First-principles data

| formula | symmetry | case | theory | density of states within about 0.2 eV of the Fermi level [states/eV per atom] |
|---|---|---|---|---|
| Y3C2 | - | (11-20) film, about 7 Å thick, with Lu for the outermost Y | SG4 | 0.403 |
| Rh2Pt7 | P-31m, #162 | - | v2-sregTM | 1.881 |
| Pt5Ag6 | C2/m, #12 | (100)-oriented surface, 9.1 Å thick layer | MS1 | 0.792 |
| Pd4Ge | Cmmm, #65 | - | r2SCAN meta-GGA | 0.396 |